amorphous InGaZnO4 of low density (4.75 g/cm³), In atom (bonded to 4 O; to 5 O without the defect; 2.28 Å from the defect) at an O vacancy (charge +2; the missing O was bonded to 2 In and 2 Zn; nearest metals Zn at 1.9 Å, Zn at 2.3 Å, In at 2.3 Å, In at 3.0 Å and Zn at 3.3 Å); r2SCAN (remark: such values missed their lab check, which had only other elements; a learned potential made the glass; the structure isn't a minimum in HSE06; includes a lasting rearrangement of the glass); quadrupole coupling C_Q of ¹¹⁵In -180 MHz; field-gradient asymmetry η 0.26